With r²SCAN molecular dynamics, we obtain for the recoil ejection of Al from the surface of initially adsorbate-free Al(111) slab with O added at an areal density of 4.8 nm⁻² (kick along the outward normal to the Al atom, which has 8 Al-Al and 2 Al-O bonds to the surface and lies 0.70 Å below the highest atom, 0.83 nm² cell at 0 K, one trajectory after a recoil of 6.754 eV) a greatest force pulling the Al back of 2.13 eV/Å, a rise of the Al at the greatest force of 2.14 Å, an angle of its flight from the normal (as the Al comes clear) of 26 degrees, a kinetic energy of its lateral motion (as the Al comes clear) of 0.10 eV, a kinetic energy of the slab (as the Al comes clear) of 0.54 eV and a largest displacement in the slab (as the Al comes clear) of 0.89 Å.